r²SCAN+rVV10 on r²SCAN geometries gives an added Co atom in a-MgSiO3 (charge +1, Fermi level at mid-gap, mean over cells' lowest sites) (remark: not checked against measurements; a learned potential made the glass; the glass settled further in some cells) a solution energy (against bulk Co) of 1.26 eV and a solution energy (against a free Co atom) of -3.63 eV.